Calculated properties

Formula & Space group & Case & Theory & Remark & lg(D/(cm²/s)) for net, non-tracer transport of entire formula units, T = 100 °C & lg(D/(cm²/s)) for net, non-tracer transport of entire formula units, T = 300 °C & lg(D/(cm²/s)) for net, non-tracer transport of entire formula units, T = 400 °C \\
\hline
cubic CoSi$_{2}$ & Fm$\bar{3}$m & 0.2 atomic percent excess silicon & RPBE + transition-state theory with r2SCAN vibrations & the same calculation in r2SCAN missed its lab check on diffusion in compounds; the vibrations may not be converged with the k-points; a lower path may exist & -40.4 & -27.7 & -24.1 \\